DFT results

When Ga6P3Sb2As (Cm) is calculated with HSE, the mixing enthalpy with respect to Cm Ga2PAs and Cm Ga2PSb is 3.266 meV/atom.